First-principles data

Ni2Ru2Ir5 [P-1]
functional: r²SCAN
ε_2^inter(0.5 eV): 245
ε_2^inter(0.75 eV): 152
ε_2^inter(1 eV): 114
ε_2^inter(1.25 eV): 82
ε_2^inter(1.5 eV): 61
ε_2^inter(2 eV): 36

La6AgAu3 [P2_1/m, No. 11]
functional: r²SCAN
Au 5d orbital occupancy per atom: 9.5
normalized first moment of the occupied Au 5d projected density of states about E_F: -5.02 eV

La3Cu4Ge4 [Immm, No. 71]
functional: r²SCAN
plasma energy ħω_p: 3.06 eV
rms electron group velocity at E_F: 4.41 ×10⁵ m/s
ρ_0λ product: 25.0 ×10⁻¹⁶ Ω m²
lowest free-carrier plasma energy: 2.38 eV
maximum plasma frequency: 3.38 eV
ρ_0λ along the best axis: 20.3 ×10⁻¹⁶ Ω m²

C10H6Cl6HgN2 [P-4b2, No. 117]
functional: r²SCAN+rVV10
effective mass of holes in the a–b plane: 47 m_0
hole effective mass along c: 1.7 m_0

Sc6ZnP2Se3 [C2/m, No. 12]
functional: r²SCAN
unscreened Drude plasma energy: 2.42 eV
lowest unscreened intraband plasma energy over electric-field directions: 2.05 eV
lowest bulk plasmon energy: 17.65 eV
solar energy absorption of an opaque layer: 55 %
fraction of daylight transmitted by a 10-nm-thick film: 52 %
spectral width of the hyperbolic regime: 0.00 eV

Ce4AmN5 [I4/mmm, No. 139]
functional: r²SCAN
americium site moment: 5.72 Bohr magnetons

Ac2SeF4 [R-3m, No. 166]
functional: r²SCAN
conduction-band density-of-states effective mass: 0.58 m_0
conduction band effective density of states N_c at 300 K: 1.1e+19 cm^-3
CB1–CB2 separation: 1.01 eV
effective mass of holes: 1.7 m_0
effective hole mass for density of states calculations: 4.7 m_0
N_v at 300 K: 2.6e+20 cm^-3

Ti3Zn2Ga [Cmmm, No. 65]
functional: r²SCAN
bulk resistivity times mean free path along the axis where the product is largest: 23.4 ×10⁻¹⁶ Ω m²

La2N2Se [C2/c, No. 15]
functional: r²SCAN
valence-band separation E_v1 − E_v2: 0.15 eV

CdSnGeAsP [P1, No. 1]
functional: r²SCAN
Ge quadrupolar coupling constant C_Q (absolute value): 48.0 MHz
highest NQR transition frequency for Ge: 7.96 MHz
principal EFG component V_zz at the As site: 6.35 ×10²¹ V/m²
asymmetry parameter η of the As EFG tensor: 0.76
As quadrupolar coupling constant C_Q (absolute value): 47.8 MHz
highest NQR transition frequency for As: 26.1 MHz

ScSb3Te6 [R-3m, No. 166]
functional: r²SCAN+rVV10 shifted to the HSE06 gap
refractive index perpendicular to the c axis at 589 nm: 5.61
refractive index n_c at 589 nm: 5.71

C34H32N4O8Zn2 [P-1]
functional: r²SCAN+rVV10 shifted to the HSE06 gap
direct absorption onset at α = 1 μm⁻¹: 4.23 eV
calculated E_onset − E_g: 0.02 eV
direct absorption onset at α = 10 μm⁻¹: 5.39 eV
direct optical absorption coefficient α at λ = 589 nm: 0.00 per μm
photovoltaic efficiency limit of a 0.5 μm film from direct optical transitions: 0.0 %

YInO3 [Pnma]
functional: r²SCAN
principal EFG component V_zz at the Y site: -11.0 ×10²¹ V/m²
asymmetry parameter η of the Y EFG tensor: 0.78
principal EFG component V_zz at the In site: 5.46 ×10²¹ V/m²
asymmetry parameter η of the In EFG tensor: 0.62
In quadrupolar coupling constant C_Q (absolute value): 102 MHz
highest NQR transition frequency for In: 16.4 MHz

Ag2F3 [C2/c, No. 15]
functional: r²SCAN
elastic constant C11: 52.9 GPa
elastic constant C12: 46.4 GPa
elastic constant C13: 58.5 GPa
elastic constant C22: 79.5 GPa
elastic constant C23: 67.3 GPa
elastic constant C33: 114 GPa

C8H14O4 [P1, No. 1]
functional: r²SCAN+rVV10
enthalpy of formation: -0.46 eV per atom

Ho3AuO6 [P-1, No. 2]
functional: r²SCAN
conduction-band density-of-states effective mass: 2.6 m_0
conduction band effective density of states N_c at 300 K: 1e+20 cm^-3
CB1–CB2 separation: 3.11 eV
effective mass of holes: 2.1 m_0
effective hole mass for density of states calculations: 2.5 m_0
N_v at 300 K: 9.8e+19 cm^-3

ZrRuSn [P-62m, No. 189]
functional: r²SCAN
real relative permittivity (n² − k²) at 633 nm: 21
dielectric loss factor ε″ at 633 nm wavelength: 23

CaUI6 [C2/c, No. 15]
functional: r²SCAN+rVV10
volume: 43.6 Å^3/atom

CsSr2UO5 [Immm, No. 71]
functional: r²SCAN+U
principal EFG component V_zz at the Cs site: 15.2 ×10²¹ V/m²
asymmetry parameter η of the Cs EFG tensor: 0.20
Cs quadrupolar coupling constant C_Q (absolute value): 1.26 MHz
highest NQR transition frequency for Cs: 0.269 MHz
principal EFG component V_zz at the Sr site: 6.34 ×10²¹ V/m²
asymmetry parameter η of the Sr EFG tensor: 0.01

Rh3AuZn4 [Pmmm, No. 47]
functional: r²SCAN
plasma energy ħω_p: 5.21 eV
rms electron group velocity at E_F: 7.17 ×10⁵ m/s
ρ_0λ product: 14.1 ×10⁻¹⁶ Ω m²
lowest free-carrier plasma energy: 5.08 eV
maximum plasma frequency: 5.33 eV
ρ_0λ along the best axis: 13.2 ×10⁻¹⁶ Ω m²

Ba3TiMoO8 [R3m, No. 160]
functional: r²SCAN
conduction-band density-of-states effective mass: 14 m_0
conduction band effective density of states N_c at 300 K: 1.3e+21 cm^-3
CB1–CB2 separation: 0.00 eV
effective mass of holes: 11 m_0
effective hole mass for density of states calculations: 24 m_0
N_v at 300 K: 3e+21 cm^-3

sulfur [Fddd, No. 70]
functional: r²SCAN with spin–orbit coupling
valence-band spin-splitting energy: 0.00 meV
linear-in-k valence-band spin-splitting parameter: 0.00 eV Å
energy separation of the spin-split conduction bands: 0.00 meV
conduction band spin splitting parameter α_c: 0.00 eV Å

CoHfF6 [R-3]
functional: r²SCAN+U
elastic constant C15: -1.3 GPa

ZrNb2N [P4/nmm, No. 129]
functional: r²SCAN
Zr 4d contribution to N(E_F) in states per eV per Zr atom: 0.37
Nb 4d contribution to N(E_F) in states per eV per Nb atom: 0.69
N 2p contribution to N(E_F) in states per eV per N atom: 0.074